Computed values

r²SCAN+rVV10 gives a surface Ru atom (bonded to 9 Ru, and to Cl of the adsorbate; 1.2 Å below the adsorbate-free surface's top heavy atom; one of 3 alike) beside reacted SiMeCl3 (split into CH3ClSi (on O and Ru) and 2 × Cl (on Ru)) on Ru(0001), with a quarter layer of O in hcp hollows (2×2) (coverage 0.99 per nm²) (remark: other products may be lower) a length of the shortest ruthenium–ruthenium bond of 2.57 Å, a max. Ru-Ru bond distance of 2.72 Å and a d(Ru–Cl_ads) of 2.45 Å.